(11-20)-oriented KTiSe2 surface [R3m], 3.7 Å thin film / LDA / ionization potential: 3.57 eV
CrH2 [Fm-3m], Hf substituting for Cr, 1 in 8 / AM05 (remark: not the ground state; doubtful) / net spin moment of the cell: 6.832 μB